## 2H-molybdenum ditelluride (space group P63/mmc, hexagonal), [1-100]–[0001] shear strain: +6.75%
r²SCAN+rVV10 results
strain energy per atom: 5.642 meV per atom
shear component of the stress tensor: 0.773 GPa

## RbAlBiH (space group P3m1)
r²SCAN results
remark: doubtful
m_h* (harmonic average over directions): 0.137 m_0